Calculated properties

Compound; Case; Theory; Remark; Result
O vacancy with added 2 F near the interface of amorphous HfO2 on amorphous SiO2 (model 2); 0.3 Å into the amorphous HfO2 from interface 1; r²SCAN; "one site in one model; a lower structure may be missing; not checked against measurements"; "binding energy of 2 F relative to free atoms (positive = bound), with the Fermi level at the valence band maximum of amorphous HfO2 6.18 eV; binding energy of 2 F relative to free atoms (positive = bound), with the Fermi level at midgap of amorphous HfO2 10.63 eV"
O vacancy with added 2 F near the interface of SiO2 on Si0.75Ge0.25(110) strained to Si; 0.3 Å into the amorphous SiO2 from interface 1; HSE; "one site in one model; not checked against measurements"; "E_bind(2 F) referenced to free atoms, positive for binding, q = 0 for both initial and final states 9.58 eV; energy gained on binding 2 isolated fluorine atoms, Fermi level at the VBM of Si0.75Ge0.25 9.58 eV; Eb relative to 2 isolated F atoms (Eb > 0 if bound), EF at midgap of Si0.75Ge0.25 9.58 eV; energy gained on binding 2 isolated fluorine atoms, Fermi level at the CBM of Si0.75Ge0.25 9.58 eV"
regular Si-Si bond with 2 added F atoms near the Si4O5N2/Si(001) interface; 0.1 Å into the amorphous Si4O5N2 from interface 2; HSE; "one site in one model; a lower state of another sort isn't counted; not checked against measurements"; "E_bind(2 F) referenced to free atoms, positive for binding, q = 0 for both initial and final states 8.38 eV; binding energy vs. 2 free F atoms (bound if > 0), Fermi energy at the valence-band maximum of Si 8.38 eV; binding energy relative to 2 atomic F (positive if bound), Fermi level at the center of the Si bandgap 8.38 eV; E_bind (positive = bound) referenced to 2 F atoms in vacuum, EF = EC of Si 8.38 eV"
O-deficient site (V_O) with 2 F added, close to the a-Al2O3/a-SiO2 interface; 1.7 Å into the amorphous SiO2 from interface 1; HISS; "one site in one model; includes a wider rearrangement of the stack; not checked against measurements"; "E_bind(2 F) referenced to free atoms, positive for binding, q = +1 for both initial and final states 9.36 eV; E_bind(2 F) referenced to free atoms, positive for binding, q = 0 for both initial and final states 11.01 eV; binding energy of 2 F relative to free atoms (positive = bound), with the Fermi level at midgap of amorphous Al2O3 10.77 eV; Eb relative to 2 free F atoms (positive if bound), EF at the CBM of a-Al2O3 11.01 eV"
an O vacancy with added 2 F near the interface of La-doped HfO2/SiO2 on Si(001); 0.2 Å into the amorphous HfO2 from interface 2, the first interface of SiO2 with HfO2; HISS; "one site in one model; not checked against measurements"; E_bind(2 F) referenced to free atoms, positive for binding, q = 0 for both initial and final states 12.00 eV
an N vacancy with added 2 F near the interface of Al2O3 on Al0.25Ga0.75N(0001); 1.5 Å into the Al0.25Ga0.75N from interface 1, the Ga face, (0001), of Al0.25Ga0.75N against Al2O3; HISS; "one site in one model; not checked against measurements"; "E_bind(2 F) referenced to free atoms, positive for binding, q = -1 for both initial and final states 10.29 eV; energy gained on binding 2 isolated fluorine atoms, Fermi level at the CBM of Al0.25Ga0.75N 10.29 eV"
an O vacancy with added 2 F near the interface of amorphous SiO2 on amorphous InGaZnO4; 5.6 Å into the amorphous SiO2 from interface 1; HSE; "one site in one model; a lower state of another sort isn't counted; not checked against measurements"; "binding energy of 2 F relative to free atoms (positive = bound), with the Fermi level at midgap of amorphous InGaZnO4 5.70 eV; Eb relative to 2 free F atoms (positive if bound), EF at the CBM of a-InGaZnO4 8.19 eV"
O vacancy decorated with 2 F atoms in the interfacial region of Al2O3 on cation-terminated In0.5Ga0.5As(001); 0.1 Å into the In0.5Ga0.5As from interface 1, the upper cation-terminated (001) face of In0.5Ga0.5As against Al2O3; r²SCAN; "one site in one model; not checked against measurements"; E_bind(2 F) referenced to free atoms, positive for binding, q = -2 for both initial and final states 11.53 eV
an O vacancy with added 2 F near the interface of amorphous SiO2 on β-Ga2O3(-201); 1.0 Å into the β-Ga2O3 from interface 1; HISS; "one site in one model; not checked against measurements"; "E_bind(2 F) referenced to free atoms, positive for binding, q = 0 for both initial and final states 9.84 eV; binding energy (positive if bound) relative to 2 free F atoms (Fermi level at the VBM of β-Ga2O3) 3.59 eV; binding energy (positive if bound) relative to 2 free F atoms (Fermi level at mid-gap of β-Ga2O3) 8.94 eV; binding energy (positive if bound) relative to 2 free F atoms (Fermi level at the CBM of β-Ga2O3) 9.84 eV"